Calculated properties

crystal, symmetry, system, theory, remark, result
La8Sb3As2S3, C2/m, -, r²SCAN, -, crystal density 5.881 g cm⁻³; ⟨dNN⟩ 3.092 angstrom; unit-cell parameter a 15.25 angstrom; b-axis length 8.832 angstrom; lattice constant c 8.819 angstrom; β angle of the conventional unit cell 125.0 degrees
Zr4Ni7Ge6, Im-3m, "neutral missing Zr atom, supercell size: 34 atoms", PBEsol, -, average DOS within approximately ±0.4 eV of the Fermi level 0.700 states/eV per atom
Sc6IrO12, R-3, -, HSE06, -, calculated widest band gap in the vicinity of the Fermi level 2.708 eV; calculated electronic gap between occupied and empty levels 2.016 eV; max. atomic spin moment ms 1.716 μB
Pd3Se2, Cmcm, "Br substituting for Se (8-fold site), 1 in 12", r²SCAN, -, average DOS within approximately ±0.4 eV of the Fermi level 0.566 states/eV per atom
AgTaO3, P4/mbm, "(100) slab, 11.0 Å slab", r²SCAN, -, surface energy per unit area 1.04 J m⁻²
CaSn2O4, Imma, -, PBEsol+D3(BJ), -, calculated widest band gap in the vicinity of the Fermi level 1.017 eV; calculated electronic gap between occupied and empty levels 1.017 eV
MgNbRuAl, F-43m, -, r2SCAN+rVV10, -, conduction-band effective mass 0.32 m_e
Ti5Si3, P63/mcm, -, WC, -, average DOS within approximately ±0.4 eV of the Fermi level 0.714 states/eV per atom
HfAg3S4, P-43m, "Sc-for-Hf substitution, sublattice concentration 1/4", r2SCAN+SOC, doubtful: it includes the strain energy of another functional's geometry, substitutional energy 1.14 eV
Ag2Al2S2TeSe, P1, -, PET-OMat-S (machine-learned potential), -, average volume per atom 24.7 Å3/atom
CrTiWN3, P3m1, "Ni-for-Cr substitution, sublattice concentration 1/4", r²SCAN, "doubtful: the cells may be in different spin or electronic states, so their differences needn't come from the stated change", unit-cell parameter a 2.866 angstrom; lattice constant c 8.237 angstrom; average of the 6 shortest interatomic distances from the doping site 2.199 angstrom; change in cell volume per atom 3.989 %
Zr4CN3, P4/mmm, "B substituting for C, 1 in 4", SOGGA11, -, average DOS within approximately ±0.4 eV of the Fermi level 0.293 states/eV per atom
LaFeSi2, Cmcm, "(100) slab, 4.1 Å slab", optB88-vdW, doubtful: it includes the strain energy of another functional's geometry, surface energy per unit area 1.73 J m⁻²
Zr6N2O, Pnnm, "neutral B interstitial, supercell size: 36 atoms, reference: pure elements", PBEsol, -, formation enthalpy -0.62 eV
HgZn2SSe2, I-4m2, "(100) slab, 6.0 Å slab", HSE06, -, surface energy per unit area 0.33 J m⁻²
SrFe2In3, Cmcm, "Cu-for-Fe substitution, sublattice concentration 1/8", PBEsol, not the ground state, substitutional energy -0.52 eV
1T-HfS2, P-3m1, "Fe substituting for Hf, 1 in 9", PBEsol+SOC, -, net μ_spin per cell 1.994 μB; max. atomic spin moment ms 1.963 μB; maximum magnitude of the site-projected orbital moment 0.142 μB
ScNi8P2, C2/m, -, vdW-DF-cx, doubtful: it includes the strain energy of another functional's geometry, formation energy from the elements -0.52 eV per atom
W2Mo, -, "(101) film, about 12 Å thick ({310} on the underlying cubic axes), with Ta for the outermost W", optB86b-vdW, -, average DOS within approximately ±0.2 eV of the Fermi level 0.616 states/eV per atom
Sr3Pd, Cmcm, -, r²SCAN, -, unit-cell parameter a 4.281 angstrom; b-axis length 14.15 angstrom; lattice constant c 10.46 angstrom
Ti2NiAl, I4/mmm, "neutral Al-on-Ni antisite, supercell size: 32 atoms, reference: pure elements", HSE06, doubtful: it includes the strain energy of another functional's geometry, formation enthalpy 0.77 eV
NaAg2TlSe2, P-3m1, -, PBEsol, -, bulk modulus K 38 GPa
Ba2Mg2Ga, C2/c, -, r2SCAN+D3(BJ), -, average DOS within approximately ±0.2 eV of the Fermi level 0.592 states/eV per atom
YRuSn3, I4mm, "Sc-for-Y substitution, sublattice concentration 1/5", PBEsol, -, average DOS within approximately ±0.4 eV of the Fermi level 0.422 states/eV per atom